{"formula": "CuCsPSe3", "sg": "P21/c, #14", "case": "temperature: 300, doping: 20", "xc": "scattering in proportion to the density of states in r2SCAN with spin-orbit coupling", "S (n-type, 10²⁰ cm⁻³, 300 K, τ ∝ 1/DOS) [uV/K]": -78, "Seebeck coefficient at 300 K and a hole concentration of 10²⁰ cm⁻³ (scattering rate proportional to the DOS) [uV/K]": 115}
{"formula": "MoHfTeSe3", "sg": "P-3m1, #164", "case": "temperature: 300, bands: hse06, doping: 20", "xc": "Boltzmann transport with scattering in proportion to the density of states (r2SCAN's bands fitted to HSE06's, with spin-orbit coupling)", "S (n-type, 10²⁰ cm⁻³, 300 K, τ ∝ 1/DOS) [uV/K]": -117, "Seebeck coefficient at 300 K and a hole concentration of 10²⁰ cm⁻³ (scattering rate proportional to the DOS) [uV/K]": 67}
{"formula": "Bi2SbS3", "sg": "P-3m1, #164", "case": "temperature: 300, bands: hse06, doping: 20", "xc": "Boltzmann transport with scattering in proportion to the density of states (r2SCAN's bands fitted to HSE06's, with spin-orbit coupling)", "S (n-type, 10²⁰ cm⁻³, 300 K, τ ∝ 1/DOS) [uV/K]": -99, "Seebeck coefficient at 300 K and a hole concentration of 10²⁰ cm⁻³ (scattering rate proportional to the DOS) [uV/K]": -125}
{"formula": "MoTiTeSeS2", "sg": "P-3m1, #164", "case": "temperature: 300, bands: hse06, doping: 20", "xc": "Boltzmann transport with scattering in proportion to the density of states (r2SCAN's bands fitted to HSE06's, with spin-orbit coupling)", "S (n-type, 10²⁰ cm⁻³, 300 K, τ ∝ 1/DOS) [uV/K]": -142, "Seebeck coefficient at 300 K and a hole concentration of 10²⁰ cm⁻³ (scattering rate proportional to the DOS) [uV/K]": 108}
{"formula": "TiMoS4", "sg": "P-3m1", "case": "temperature: 300, bands: hse06, doping: 20", "xc": "Boltzmann transport with scattering in proportion to the density of states (r2SCAN's bands fitted to HSE06's, with spin-orbit coupling)", "S (n-type, 10²⁰ cm⁻³, 300 K, τ ∝ 1/DOS) [uV/K]": -2, "Seebeck coefficient at 300 K and a hole concentration of 10²⁰ cm⁻³ (scattering rate proportional to the DOS) [uV/K]": 25}
{"formula": "Ba3SiO", "sg": "I4/mcm, #140", "case": "temperature: 300, bands: hse06, doping: 20", "xc": "Boltzmann transport with scattering in proportion to the density of states (r2SCAN's bands fitted to HSE06's, with spin-orbit coupling)", "S (n-type, 10²⁰ cm⁻³, 300 K, τ ∝ 1/DOS) [uV/K]": -33, "Seebeck coefficient at 300 K and a hole concentration of 10²⁰ cm⁻³ (scattering rate proportional to the DOS) [uV/K]": 68}
{"formula": "Ag3SbTe4", "sg": "I-42m, #121", "case": "temperature: 300, bands: hse06, doping: 20", "xc": "Boltzmann transport with scattering in proportion to the density of states (r2SCAN's bands fitted to HSE06's, with spin-orbit coupling)", "S (n-type, 10²⁰ cm⁻³, 300 K, τ ∝ 1/DOS) [uV/K]": -20, "Seebeck coefficient at 300 K and a hole concentration of 10²⁰ cm⁻³ (scattering rate proportional to the DOS) [uV/K]": 39}
{"formula": "La2BiO2 (lanthanum bismuth oxide)", "sg": "Cmce, #64", "case": "temperature: 300, bands: hse06, doping: 20", "xc": "Boltzmann transport with scattering in proportion to the density of states (r2SCAN's bands fitted to HSE06's, with spin-orbit coupling)", "S (n-type, 10²⁰ cm⁻³, 300 K, τ ∝ 1/DOS) [uV/K]": -170, "Seebeck coefficient at 300 K and a hole concentration of 10²⁰ cm⁻³ (scattering rate proportional to the DOS) [uV/K]": 147}